First-principles data

Calculations on orthorhombic Bi2InNbO7 (Imma) with r2SCAN meta-GGA yield an energy above hull (E_hull) of 58 meV atom⁻¹, a cohesion energy of 4.94 eV/atom, a calculated density of 8.09 g/cm3 and a ΔE_f with SOC of -1.820 eV/atom.
Calculations on AgPbCuO4 (Imma) with r2SCAN meta-GGA yield an energy above hull (E_hull) of 91 meV atom⁻¹, a cohesion energy of 3.61 eV/atom, a calculated density of 7.83 g/cm3 and a ΔE_f with SOC of -0.580 eV/atom.